bare Ru(0001) slab, tricarbonyl(trimethylenemethane)ruthenium adsorbed on a full inhibitor layer of trimethoxy(propyl)silane (bound by Si(nPr)(OMe)3 → SiC6H15O3* + ½ H2; 1.9 per nm²), less one molecule per cell,, 1.57 nm² supercell
functional: transition-state theory on r2SCAN+rVV10
remark: not checked against measurements; with estimated vibrations
Arrhenius desorption activation energy of the intact molecule at 250 °C: 1.11 eV
log10 of the pre-exponential factor for molecular desorption in s⁻¹ at 250 °C: 18.2
decadic logarithm of the molecular desorption rate constant in s⁻¹ at 150 °C: 5.0
decadic logarithm of the molecular desorption rate constant in s⁻¹ at 250 °C: 7.5
decadic logarithm of the molecular desorption rate constant in s⁻¹ at 350 °C: 9.2

bare W(110) slab, MoCl5 adsorbed on a full inhibitor layer of C6H6 (bound by C6H6 → C6H5* + ½ H2; 2.7 per nm²), 1.48 nm² supercell
functional: transition-state theory on r2SCAN+rVV10
remark: not checked against measurements; each molecule is taken to wait as the bound ion; it binds more strongly between the inhibitors; the adsorbed precursor is ionized, so this holds only at about one per cell; with estimated vibrations
Arrhenius desorption activation energy of the intact molecule at 400 °C: 1.69 eV
log10 of the pre-exponential factor for molecular desorption in s⁻¹ at 400 °C: 16.8
decadic logarithm of the molecular desorption rate constant in s⁻¹ at 250 °C: 0.5
decadic logarithm of the molecular desorption rate constant in s⁻¹ at 400 °C: 4.2
decadic logarithm of the molecular desorption rate constant in s⁻¹ at 550 °C: 6.5